Computed values

HSE06 hybrid DFT run on O vacancy near the interface of amorphous Al2O3 on bixbyite In2O3(001), 4.8 Å from interface 2 on the bixbyite In2O3 side, site coordinated by 4 In (remark: one site in one model; this method missed its lab check) finished: isotropic In-115 hyperfine coupling of the atom with the most spin (charge state +1) = 2286.0 MHz